crystal, case, method, remark, result
amorphous In-Ga-Zn oxide (In:Ga:Zn = 1:4:1), "O atom (bonded to 2 In and 1 Ga; 3.60 Å from the defect) at interstitial H (charge -1; as a hydroxyl; nearest metals In at 2.4 Å, Ga at 2.5 Å, Ga at 2.7 Å, In at 2.8 Å and In at 2.8 Å)", DFT-r2SCAN, "such values missed their lab check; a learned potential made the glass; metals trap two of the electrons, and in HSE06 such forms are almost never as stable as charge +1; includes a lasting rearrangement of the glass", C_Q (e²qQ/h) of ¹⁷O 6.82 MHz; ηQ 0.28
InGaZnO₄ in the amorphous phase, "Ga atom (bonded to 4 O; 3.27 Å from the defect) at an O vacancy with one H 2.2 Å away (charge -1; as H on metal; the missing O was bonded to 1 Ga and 2 Zn; the metals nearest to the vacant site are Zn at 1.6 Å, Ga at 1.7 Å, Zn at 1.7 Å, Zn at 2.7 Å and Zn at 3.3 Å)", DFT-r2SCAN, "such values missed their lab check; a learned potential made the glass; it may ionize in a larger cell; metals trap two of the electrons, and in HSE06 such forms are almost never as stable as charge +1", C_Q(⁷¹Ga) 15.7 MHz; ηQ 0.41
the reaction SiH3N(CH3)2* → N(CH3)2* + SiH3* on Si-terminated CoSi2(111) precovered with 5.4 Co per nm², 1.12 nm² cell, rev-vdW-DF2, this method missed its lab check on clean surfaces' barriers; it binds differently on the clean surface; the clean surface's value is doubtful, difference in gas-referenced transition-state energy between the covered and clean surfaces (covered − clean) -1.28 eV
"sphalerite-type AlN with In and Lu occupying 4.17% and 4.17% of the cation sublattice, respectively", "zero external stress, random alloy modelled by one Al₄₄In₂Lu₂N₄₈ SQS", r²SCAN+rVV10, -, effective coordination number of aluminum 4.0; average first-shell bond length of Al 1.897 Å; effective coordination number of lutetium 4.0; average first-shell bond length of Lu 2.132 Å; effective coordination number of indium 4.0; average first-shell bond length of In 2.110 Å